- tetragonal TiCuSi₂ (No. 129): r²SCAN+SOC volume 13.6 Å³ per atom
- orthorhombic Zr₃NiN (No. 63): hybrid DFT (HSE06) (remark: without LO-TO splitting) highest zone-center phonon 508 cm⁻¹